{"formula": "intermetallic VAu2", "sg": "Cmcm", "xc": "BEEF-vdW", "spin moment of V [μB]": 2.24}